[r2SCAN+rVV10//rev-vdW-DF2] the reaction Rh(cod)(Cp)* → Rh(cyclo[CH2CH2CHCHCH2CHCHCH])(Cp)* + H* on Rh(111) precovered with 3.8 NH per nm², 1.57 nm² cell, cod: 1,5-cyclooctadiene (remark: the same calculation in rev-vdW-DF2 missed its lab check on clean surfaces' barriers; the slab's lower magnetic state isn't used; it binds differently on the clean surface): change in transition-state energy from the clean surface, with both energies relative to the gas = 0.37 eV